Simulation summary

1. cubic SnCuSc in F-43m: DFT (r2SCAN) ρ 6.34 g/cm3, decomposition energy ΔE_d (compound minus competing phases) -134 meV per atom, cohesion energy 4.32 eV atom⁻¹, DOS at E_F 0.15 per eV per atom
2. In4Te2S in Pnnm, temperature: 600, bands: hse06, doping: 19: r2SCAN's bands fitted to HSE06's (with spin-orbit coupling) bandgap of the input band structure (HSE06 with spin-orbit coupling, negative if the bands overlap) 0.43 eV
3. Ag2InAlO4 in P-3m1: DFT (r2SCAN) ρ 6.82 g/cm3, decomposition energy ΔE_d (compound minus competing phases) 96 meV per atom, cohesion energy 4.50 eV atom⁻¹
4. trigonal GaZnNOF6 in P3: HSE06+D3 magnetization M 0.00 μ_B/atom
5. Ta5CN4 in Amm2: DFT (r2SCAN) ΔE_f -1.14 eV atom⁻¹
6. cubic Ir2CoSe4 in Fd-3m: DFT (r2SCAN) maximum local magnetic moment 2.18 μ_B, magnetic polarization J 0.00 T, min(E_non-FM) − E_FM -93 meV per magnetic atom
7. rhombohedral Ti8C3N5 in R-3m: DFT (r2SCAN) V/N 9.7 Å³/atom
8. rhombohedral Zr4AsN4Br2(0001) in R-3m: r2SCAN+rVV10 surface energy 0.14 J m⁻²
9. WMnB2 in Amm2: r2SCAN, with independent particles film extinction coefficient at 365 nm 2.28, film n at 365 nm 2.56
10. Al2BiSb2 in P3m1, gap: HSE06, wavelength: 365, period: 100, width: 30, height: 150: r2SCAN, with independent particles film n at 365 nm 3.66, film extinction coefficient at 365 nm 1.99
11. CuBeGaSe3 in Cm: hybrid DFT (HSE06) V/N 20.3 Å³/atom
12. rhombohedral In7Cu3TlTe12I in R3: r2SCAN+rVV10 computed direct band gap 1.20 eV